| Formula | Space group | Case | Method | net magnetic moment of the simulation cell (spin only) [μB] | Maximum atom-resolved spin moment [μB] |
|---|---|---|---|---|---|
| lithium niobite (LiNbO2) | - | manganese atom occupying a lithium lattice site, Mn doping level: 12.5% | r2SCAN | 4.002 | 4.224 |
| MnGa2S2Se2 | C2 | silicon atom occupying a gallium lattice site (site 1 of 2), 1 of 10 replaced | r2SCAN | 24 | 4.339 |